{"formula": "lateral Mg diffusion within the coincidence-lattice interface of Ir(111) on Ti-terminated TiN(111)", "case": "16:13 coincidence cell, rotation angle 13.9°, TiN strained by 0.8% and 0.8%", "xc": "r2SCAN meta-GGA", "remark": "this method missed its lab check; an idealized interface; metastable, as the host can rebuild around the defect", "migration energy of the substitutional magnesium–iridium vacancy complex along [1̄01] [eV]": 2.52, "migration energy of the substitutional magnesium–iridium vacancy complex along [12̄1] [eV]": 2.52}